First-principles data

amorphous Ga-Zn oxide (Ga:Zn = 1:1), Ga atom (bonded to 4 O; 3.66 Å from the defect) at interstitial H (charge -1; as a hydroxyl; nearest metals Zn at 2.4 Å, Ga at 2.4 Å, Zn at 2.4 Å, Zn at 2.6 Å and Ga at 3.2 Å) / r²SCAN (remark: such values missed their lab check; a learned potential made the glass; metals trap two of the electrons; includes a lasting rearrangement of the glass) / nuclear quadrupole coupling constant C_Q of ⁷¹Ga: -5.4 MHz / EFG asymmetry parameter η: 0.46
amorphous oxide of Ga and Zn in the atomic ratio 5:1, Ga atom (neighbours O at 1.82, 1.84, 1.86 and 1.87 Å; nearest metal Zn at 2.76 Å; 3.96 Å from the defect) at an O vacancy (charge +2; the missing O was bonded to 2 Ga and 1 Zn; nearest metals Zn at 2.2 Å, Ga at 2.4 Å, Ga at 2.9 Å, Zn at 3.3 Å and Ga at 3.3 Å) / r²SCAN (remark: such values missed their lab check; a learned potential made the glass; includes a lasting rearrangement of the glass) / nuclear quadrupole coupling constant C_Q of ⁷¹Ga: 12.1 MHz / EFG asymmetry parameter η: 0.30
a-InGaZnO (In:Ga:Zn = 3:2:1), Ga atom (bonded to 4 O; to 5 O without the defect; 3.77 Å from the defect) at interstitial H (charge -1; as H on metal; nearest metals Zn at 1.7 Å, In at 2.0 Å, Ga at 3.0 Å, In at 3.3 Å and Zn at 3.4 Å) / r²SCAN (remark: such values missed their lab check; a learned potential made the glass; usually not the lowest form at this charge; includes a lasting rearrangement of the glass) / nuclear quadrupole coupling constant C_Q of ⁷¹Ga: 14.0 MHz / EFG asymmetry parameter η: 0.88
a-InGaZnO (In:Ga:Zn = 2:1:3), Ga atom (bonded to 4 O; 3.56 Å from the defect) at an O vacancy (charge +2; the missing O was bonded to 2 Ga and 1 Zn; nearest metals Ga at 1.4 Å, Zn at 2.2 Å, Ga at 2.5 Å, Zn at 2.7 Å and Zn at 2.8 Å) / HSE06 on r2SCAN geometries (remark: such values missed their lab check; a learned potential made the glass; includes a lasting rearrangement of the glass) / nuclear quadrupole coupling constant C_Q of ⁷¹Ga: 21.2 MHz
amorphous oxide of In and Ga in the atomic ratio 1:2, Ga atom (neighbours O at 1.79, 1.86, 1.87 and 1.91 Å; nearest metal Ga at 3.20 Å; 2.1 Å from the defect) at an O vacancy (charge +2; the missing O was bonded to 3 Ga; nearest metals Ga at 1.9 Å, Ga at 2.1 Å, Ga at 2.4 Å, Ga at 3.1 Å and In at 3.3 Å) / HSE06 on r2SCAN geometries (remark: such values missed their lab check; a learned potential made the glass) / nuclear quadrupole coupling constant C_Q of ⁷¹Ga: -16.0 MHz / EFG asymmetry parameter η: 0.32
amorphous oxide of Ga and Zn in the atomic ratio 1:2, Ga atom (bonded to 4 O at 1.82 to 1.85 Å), pristine structure from quench run 4 / r²SCAN (remark: such values missed their lab check; a learned potential made the glass) / nuclear quadrupole coupling constant C_Q of ⁷¹Ga: 7.5 MHz / EFG asymmetry parameter η: 0.25
a-InGaZnO (In:Ga:Zn = 1:4:1), Ga atom (bonded to 4 O; 2.31 Å from the defect) at an O vacancy (charge +2; the missing O was bonded to 3 Ga; nearest metals Ga at 1.7 Å, Ga at 2.3 Å, Ga at 2.3 Å, Ga at 3.4 Å and Ga at 3.6 Å) / r²SCAN (remark: such values missed their lab check; a learned potential made the glass) / nuclear quadrupole coupling constant C_Q of ⁷¹Ga: 20.4 MHz / EFG asymmetry parameter η: 0.11
amorphous Ga2O3, Ga atom (neighbours O at 1.85, 1.86 and 1.94 Å; H at 1.49 Å; nearest metal Ga at 2.91 Å; 1.49 Å from the defect) at interstitial H (charge -1; as H on metal; nearest metals Ga at 1.5 Å, Ga at 2.5 Å, Ga at 2.8 Å, Ga at 3.2 Å and Ga at 3.4 Å) / r²SCAN (remark: such values missed their lab check; a learned potential made the glass; usually not the lowest form at this charge) / nuclear quadrupole coupling constant C_Q of ⁷¹Ga: -46.3 MHz / EFG asymmetry parameter η: 0.10
amorphous oxide of In and Ga in the atomic ratio 1:1, Ga atom (bonded to 5 O; to 4 O without the defect; 3.66 Å from the defect) at an O vacancy (charge +2; the missing O was bonded to 1 In and 2 Ga; nearest metals In at 2.4 Å, Ga at 2.9 Å, In at 3.3 Å, Ga at 3.4 Å and Ga at 3.5 Å) / r²SCAN (remark: such values missed their lab check; a learned potential made the glass; includes a lasting rearrangement of the glass) / nuclear quadrupole coupling constant C_Q of ⁷¹Ga: 12.9 MHz / EFG asymmetry parameter η: 0.64
amorphous In-Ga oxide (In:Ga = 1:5), Ga atom (bonded to 4 O; 3.15 Å from the defect) at an O vacancy with two H 3.9 and 4.1 Å away (charge 0; as two H on metals; the missing O was bonded to 3 Ga; the metals nearest to the vacant site are Ga at 2.1 Å, Ga at 2.1 Å, Ga at 2.8 Å, Ga at 2.9 Å and Ga at 2.9 Å) / HSE06 on r2SCAN geometries (remark: such values missed their lab check; a learned potential made the glass; includes a lasting rearrangement of the glass) / nuclear quadrupole coupling constant C_Q of ⁷¹Ga: -17.6 MHz
amorphous oxide of Ga and Zn in the atomic ratio 2:1, Ga atom (bonded to 5 O at 1.83 to 2.13 Å), pristine structure from quench run 7 / r²SCAN (remark: such values missed their lab check; a learned potential made the glass) / nuclear quadrupole coupling constant C_Q of ⁷¹Ga: 25.1 MHz / EFG asymmetry parameter η: 0.71
a-InGaZnO (In:Ga:Zn = 2:3:1), Ga atom (bonded to 4 O at 1.83 to 1.88 Å) (the lower in coupling of 2 such), pristine structure from quench run 8 / r²SCAN (remark: such values missed their lab check; a learned potential made the glass) / nuclear quadrupole coupling constant C_Q of ⁷¹Ga: -7.4 MHz / EFG asymmetry parameter η: 0.86